clean (100) surface of TiN, reaction C8H10N* + H2 → PhNMe2 + H* at a full inhibitor layer of N,N-dimethylaniline (bound by PhNMe2 → C8H10N* + ½ H2; 2.2 per nm²), simulation cell cross-section 1.78 nm² by optB88-vdW//r²SCAN+rVV10 (remark: r2SCAN+rVV10 missed its lab check on layers' densities and losses) => transition-state energy relative to the adsorbed state 0.78 eV, apparent activation energy relative to the separated reactants 0.68 eV, reaction energy from the separated reactants to the adsorbed products -0.22 eV, reaction energy from the separated reactants to the separated products 1.41 eV, reaction energy for desorption of the gaseous product 1.63 eV
bare Ru(0001) slab, reaction CoCp2 → C10H9Co* + H* (by C-H scission; CoCp2 = bis(cyclopentadienyl)cobalt) at a full inhibitor layer of aniline (bound by aniline → C6H6N* + ½ H2; 1.9 per nm²), simulation cell cross-section 1.57 nm² by r²SCAN+rVV10 => transition-state Bader charge of the reacting Ru atom 0.07 e, transition-state Bader charge of the reacting C atom -0.19 e, transition-state Bader charge of the reacting H atom 0.00 e
bare WC(0001), ending in W, reaction MoO2Cl2 → MoO2Cl* + Cl*, 0.88 nm² cell, gas at 10 Pa by transition-state theory on optB88-vdW//r²SCAN+rVV10 (remark: r2SCAN+rVV10 missed its lab check on sticking probabilities; a lower, reacted state exists; an upper limit; no saddle was found) => log10 of the probability of reaction per gas-surface collision at 250 °C 0.0
bare Cu(111), reaction [C2H3O2]* + Ru(EtCp)(dmpd) → dmpd* + [C2H3O2]Ru(EtCp)* (Ru(EtCp)(dmpd) = (2,4-dimethylpentadienyl)(ethylcyclopentadienyl)ruthenium) at a full inhibitor layer of acetic acid (bound by AcOH → C2H3O2* + ½ H2; 6.7 per nm²), 1.48 nm² cell, gas at 10 Pa by transition-state theory on rev-vdW-DF2//r²SCAN+rVV10 (remark: not checked against measurements; a surface atom is drawn up, over an unknown barrier; from a constrained structure, not a true saddle; the final products' energy is unknown; with estimated vibrations) => log10 of the net turnover frequency in s⁻¹ at 150 °C, neglecting competing reactions -48.0, log10 of the net turnover frequency in s⁻¹ at 250 °C, neglecting competing reactions -39.0, log10 of the net turnover frequency in s⁻¹ at 350 °C, neglecting competing reactions -32.9